Simulation summary

According to r²SCAN, W<sub>Cd</sub> in cubic CdS (F-43m) has a distance from the W atom to its nearest neighbour, S (charge +4) of 2.19 Å and a displacement of the W atom from the lattice site (charge +4) of 0.02 Å.

At the CCSD(T)//ωB97X-D3(BJ) level, the gas-phase ion-pair formation e⁻ + TaOBr2 → TaOBr⁺ + Br⁻ + e⁻ (remark: not checked against measurements) shows a thermochemical threshold energy at 0 K of 9.12 eV.

According to rev-vdW-DF2//PBE0-D3(BJ), the gas-phase reaction Al(C2H5)2Cp → AlH(C2H5)Cp + C2H4 (remark: the same calculation in ωB97M-V missed its lab check) has a reaction enthalpy at 298 K of 110.2 kJ/mol.

According to PBEsol, wurtzite AlN with Ca on 8.33% of the cation sites and Si on 8.33% of the cation sites (stress-free, one quasi-random Al40Ca4Si4N48 cell) (remark: the same calculation in r2SCAN+rVV10 missed its lab check) has an optical permittivity perpendicular to c of 4.73 and an optical permittivity along c of 4.94.

According to B2GP-PLYP-D3(BJ)//ωB97X-D3(BJ), the gas-phase dissociative ionization e⁻ + MoCl4(OiPr) → MoCl3(OiPr)⁺ + Cl + 2 e⁻ (remark: not checked against measurements) has a thermochemical threshold energy at 0 K of 10.19 eV.

At the ωB97M-V//ωB97X-D3(BJ) level, gaseous InCl2(NH3) (name: amminedichloroindium) shows a In 5s share of the extra electron's orbital in the relaxed anion of 48 %, a Cl 3p share of the extra electron's orbital in the relaxed anion of 32 %, a In 5p share of the extra electron's orbital in the relaxed anion of 15 %, a share of the extra electron's orbital in the relaxed anion that lies outside the free atoms' occupied shells of 4 % and a root-mean-square radius of the extra electron's orbital in the relaxed anion of 2.2 Å.

At the CCSD(T)//ωB97X-D3(BJ) level, the gas-phase dissociation SeH(NHMe) → Se(NHMe) + H (remark: not checked against measurements) shows a bond dissociation energy at 0 K of 2.80 eV.

According to PBEsol on HSE06 geometries, a Ge<sub>Si</sub>-N<sub>i</sub> pair in diamond cubic Si (Fd-3m) (charge 0, spin 1/2, about Cs symmetry, nucleus: Si with 1 N at 1.77 Å and 4 Si at 2.33 to 2.66 Å, 2.66 Å from the atom with the most spin) (remark: rough, as it's sensitive to the k-mesh; the isotropic part lacks core polarization) has an isotropic ²⁹Si hyperfine coupling a of -25.7 MHz and an axial ²⁹Si hyperfine coupling b (A∥ = a + 2b) of -1.13 MHz.

According to r2SCAN+rVV10, Cu(110) + 8.4 N/nm² (adsorbed on the bare surface) (0.72 nm² slab cell) (remark: a rebuilt layer, which a real surface needn't reach) has a mean Bader charge before the modification (lifted surface Cu bonded to 2 N of the added atoms) of -0.01 e, a mean Bader charge after the modification (lifted surface Cu bonded to 2 N of the added atoms) of 0.51 e, a mean length of the intact back bonds to Cu before the modification (lifted surface Cu bonded to 2 N of the added atoms) of 2.483 Å and a mean length of the intact back bonds to Cu after the modification (lifted surface Cu bonded to 2 N of the added atoms) of 2.626 Å.

At the scalar-relativistic r2SCAN level, the Cr–Mn pair (neutral atoms, isolated) (lowest electronic state obtained, classical binary collision, repulsive part of the potential only, manganese on chromium at rest, incident energy in the lab frame) (remark: not checked against measurements) shows a nuclear stopping cross section (at 206 eV) of 285 eV Å², a nuclear stopping cross section (at 617 eV) of 542 eV Å², a nuclear stopping cross section (at 2057 eV) of 1020 eV Å² and a nuclear stopping cross section (at 6170 eV) of 1570 eV Å².

At the PBE0-D3(BJ)//ωB97X-D3(BJ) level, the gas-phase dissociation PdCpF → PdF + Cp (remark: not checked against measurements; a ground state's spin is unsure) shows a bond dissociation energy at 0 K of 2.28 eV.

At the B3LYP-D4/C-PCM level, the third transition state in the aqueous cleavage of the Si-Si bond of SiH2(OH)-SiH2SiH3 (a cluster model of silicon) by F⁻ (3 further explicit waters, etchant at 1 mol/L, associative path; at this point: H transfer) shows a Si-Si distance (bond to the leaving group) of 4.157 Å and a magnitude of the imaginary frequency of 542 cm-1.

At the r2SCAN+rVV10 level, the reaction Ge-O + H2O → Ge-OH + H-O of one molecule with one Ge-O bond in amorphous phase of GeO<sub>2</sub> (at one 1.77 Å bond picked for a low transition state and for a low product, with the attacked Ge bonded to 4 O, and the leaving O to 2 Ge at an angle of 114° to the bond, with the molecule beside it, before it reacts) (remark: a learned potential made the glass) shows a distance from the attacked Ge to the leaving O of 1.84 Å, a distance from the attacked Ge to the molecule's O of 1.98 Å, a distance from the molecule's O to the transferred H of 0.98 Å and a distance from the leaving O to the transferred H of 2.25 Å.

At the ωB97M-V//r2SCAN+rVV10 level, the reaction O-H* + SiH2(NEt2)2 → O-SiH(NEt2)2* + H2 (SiH2(NEt2)2 = bis(diethylamino)silane) on amorphous SiO<sub>2</sub> with 4.1 OH/nm² (in-plane cell area 1.45 nm²) (remark: r2SCAN+rVV10 missed its lab check on barriers; one patch of a glass that a learned potential made; the adsorbed and transition states count from slightly different forms of the surface; the slab has a lower form) shows an activation barrier (from the adsorbed state) of 1.50 eV.

According to harmonic transition-state theory on r2SCAN+rVV10//rev-vdW-DF2, the reaction N2* → 2 N* on Si-terminated HfSi(210) (axes b < c < a) (remark: the same calculation in rev-vdW-DF2 missed its lab check on barriers) has a log10 of the forward rate constant in s⁻¹ (200 °C) of 3.8, a log10 of the forward rate constant in s⁻¹ (300 °C) of 5.1, a log10 of the forward rate constant in s⁻¹ (400 °C) of 6.0, a log10 of the backward rate constant in s⁻¹ (300 °C, per site at unit coverages) of -11.7 and a log10 of the reaction probability per collision from the gas (300 °C) of -3.7.

According to HSE06-D3(BJ)//r2SCAN+rVV10, tricarbonyl(trimethylenemethane)ruthenium adsorbed on a full inhibitor layer of (dimethylamino)trimethylsilane (bound by SiMe3(NMe2) + H* → SiC3H9* + C2H7N; 3.0 per nm²) on hydroxylated m-ZrO<sub>2</sub>(-111) with 4.5 bridging OH/nm² (in-plane cell area 1.33 nm²) (remark: not checked against measurements) has a molecular adsorption energy (negative if bound) of -0.50 eV.

According to HSE06 ΔSCF on r2SCAN geometries, Be on In's site in bixbyite In2O3 (Ia-3) (charge -1, on the In site with 6 O at 2.13 to 2.23 Å, atom: O with 1 Be at 1.62 Å and 3 In at 2.22 to 2.31 Å, 1.6 Å from the defect) (remark: such values missed their lab check) has a core-level O 1s binding-energy shift (relative to the perfect crystal) of -0.28 eV.

According to scalar-relativistic r2SCAN, the Mo–Ir pair (neutral atoms, isolated) (μ < 0 if Ir is δ−, lowest-energy electronic solution found) has a dipole moment (1.4 Å apart) of -0.47 D, a dipole moment (1.5 Å apart) of -0.48 D, a dipole moment (1.6 Å apart) of -0.56 D, a dipole moment (1.8 Å apart) of -1.05 D and a dipole moment (2 Å apart) of -1.92 D.

At the r²SCAN level, an O atom (bonded to 3 In and 1 Ga at 1.99 to 2.58 Å) in amorphous indium gallium zinc oxide with an atomic ratio of In:Ga:Zn = 2:2:1 (defect-free, melt-quenched sample 5) (remark: such values missed their lab check; a learned potential made the glass) shows a quadrupole coupling C_Q of ¹⁷O of 3.28 MHz and a field-gradient asymmetry η of 0.70.

At the rev-vdW-DF2 level, CH<sub>2</sub>NH(a) → CH<sub>2</sub>(a) + NH(a) at the Si-terminated CoSi<sub>2</sub>(111) surface (remark: not checked against measurements) shows a reaction energy (each species adsorbed separately) of 0.30 eV.

According to ωB97M-V//ωB97X-D3(BJ), the gas-phase fragmentation reaction [In(NH<sub>2</sub>)<sub>2</sub>]⁺ → [NH<sub>2</sub>]⁺ + In(NH<sub>2</sub>) (remark: not checked against measurements) has a dissociation energy at 0 K of 5.68 eV.

At the r2SCAN with semicore states level, an O atom (bonded to 2 In and 1 Zn at 1.92 to 2.12 Å) in amorphous indium gallium zinc oxide with an atomic ratio of In:Ga:Zn = 4:2:3 (defect-free, melt-quenched sample 6) (remark: such values missed their lab check; a learned potential made the glass) shows a quadrupole coupling C_Q of ¹⁷O of 5.37 MHz.

According to HSE06, PdScZn (Cmcm) (at the r2SCAN equilibrium geometry, lattice constants ordered a < c < b) has a ballistic conductance per area (across the (111) plane) of 0.626 ×10¹⁵ S/m².

At the transition-state theory on rev-vdW-DF2//r2SCAN+rVV10 level, the reaction N-H* + Ru(PhEt)(Et-chd) → N-Ru(PhEt)(Et-chd·H)* (Ru(PhEt)(Et-chd) = (1-ethyl-1,4-cyclohexadiene)(ethylbenzene)ruthenium) on AlN(0001), with NH2 on three in four of the top Al atoms and NH3 on the rest (1.00 nm² cell, gas at 10 Pa) (remark: this method missed its lab check on sticking probabilities; a lower path may exist; crowded by its periodic images; the polar slab has an unscreened field; with estimated vibrations) shows a log10 of the rate constant of the reaction from the adsorbed state in s⁻¹ (250 °C) of -15.9.

At the r²SCAN level, an O atom (bonded to 2 Ga and 2 Zn; 3.77 Å from the defect) at interstitial H (charge +1; as a hydroxyl; nearest metals Ga at 2.4 Å, Zn at 2.5 Å, Zn at 2.5 Å, Ga at 2.7 Å and Ga at 2.8 Å) in non-crystalline Ga-Zn oxide of metal composition Ga:Zn = 2:1 (remark: such values missed their lab check; a learned potential made the glass; the sign means little, as η is near 1) shows a quadrupole coupling C_Q of ¹⁷O of -2.39 MHz and a field-gradient asymmetry η of 0.95.

At the rev-vdW-DF2 level, the reaction Al(CH3CH(CH3)O)Cl* → AlCl* + CH3CH(CH3)O* on Al-terminated Al3Ti(110) (remark: this method puts whole depositions too far uphill) shows a reaction energy (each species adsorbed separately) of 0.54 eV.

At the r²SCAN level, an O atom (neighbours Ga at 1.89 Å (which has 3 O), Ga at 1.95 Å (4 O), Ga at 1.97 Å (6 O), Zn at 2.04 Å (4 O); 2.46 Å from the defect) at an O vacancy (charge +1; the missing O was bonded to 3 Ga and 1 Zn; nearest metals Ga at 1.7 Å, Ga at 2.1 Å, Ga at 2.1 Å, Zn at 2.7 Å and Ga at 3.5 Å) in non-crystalline Ga-Zn oxide of metal composition Ga:Zn = 5:1 (remark: not checked against measurements; a learned potential made the glass; this form is never the stable one in HSE06) shows an isotropic ¹⁷O hyperfine coupling of -56.0 MHz, a principal ¹⁷O hyperfine value (smallest in size) of -45.6 MHz, a principal ¹⁷O hyperfine value (middle in size) of -45.7 MHz and a principal ¹⁷O hyperfine value (largest in size) of -76.7 MHz.

According to RPBE on r2SCAN geometries, Al on Ni's site in amorphous Ni50Ta50 (mean over sites) (remark: not checked against measurements; a learned potential made the glass; only 2 sites gave a value) has a substitution energy (against bulk Al and bulk Ni) of -0.10 eV.

At the HSE06 level, C<sub>Sb</sub> in zinc-blende AlSb (remark: not checked against measurements) shows a highest stable charge of 0.00 e and a lowest stable charge of -1 e.

According to r²SCAN, a Zn atom (bonded to 4 O; 2.53 Å from the defect) at interstitial H (charge -1; as a hydroxyl; nearest metals In at 2.5 Å, Zn at 2.5 Å, In at 2.6 Å, In at 2.6 Å and Zn at 2.7 Å) in amorphous indium gallium zinc oxide with an atomic ratio of In:Ga:Zn = 2:1:1 (remark: such values missed their lab check; a learned potential made the glass; metals trap two of the electrons, and in HSE06 such forms are almost never as stable as charge +1) has a quadrupole coupling C_Q of ⁶⁷Zn of 22.1 MHz and a field-gradient asymmetry η of 0.62.

According to binary-encounter-Bethe (BEB) theory on Hartree-Fock orbitals with an ωB97M-V threshold, gaseous Si(NMe2)2(OH) (name: bis(dimethylamido)(hydroxo)silicon) (remark: not checked against measurements) has a total electron-impact ionization cross section at 8 eV of 0.204 Å², a total electron-impact ionization cross section at 10 eV of 0.601 Å², a total electron-impact ionization cross section at 12 eV of 1.34 Å², a total electron-impact ionization cross section at 15 eV of 2.74 Å², a total electron-impact ionization cross section at 20 eV of 6.72 Å² and a total electron-impact ionization cross section at 30 eV of 13.1 Å².

At the HSE06 level, interstitial C in alpha-Al2O3 (R-3c) (net spin 1 μB at charge -1 and 0 μB at charge -2) (remark: such values missed their lab check) shows a relaxation energy (charge -1, from the geometry of charge -2) of 1.65 eV, a Huang Rhys factor (charge -1, from the geometry of charge -2) of 37, an effective phonon energy (charge -1, along the -1/-2 configuration coordinate) of 37 meV, a relaxation energy (charge -2, from the geometry of charge -1) of 2.03 eV, a Huang Rhys factor (charge -2, from the geometry of charge -1) of 32 and an effective phonon energy (charge -2, along the -1/-2 configuration coordinate) of 57 meV.